First-principles data

crystal	space group	method	mean atomic volume [Å^3/atom]
Y2Cu3Si	Pmm2	r²SCAN	18.4
Co$_4$Ga$_3$Sn	R-3m	r²SCAN	12.6
Y$_2$Pt	Pnma	r²SCAN	25.2
ReO3-type CaZrF$_6$	-	r²SCAN	19.4
Pd$_5$SnSe	P4/mmm	r²SCAN	16.7
EuDyPd$_2$In$_4$	Amm2	r²SCAN	22.7
Zr$_5$Sn$_3$	P6$_3$/mcm	r²SCAN	22.8
Cl₉Cs₃Li₂U	P-3m1, #164	r2SCAN+U	30.1
Rh$_2$AuSi$_4$	R-3m	r²SCAN	15.7
CaCo$_2$Zn$_9$	I4$_1$/amd	r²SCAN	14.9
CrTa$_2$Te$_6$	C2/m	r2SCAN+rVV10	27.2
PrCo2B2C	I4/mmm	r²SCAN	11.5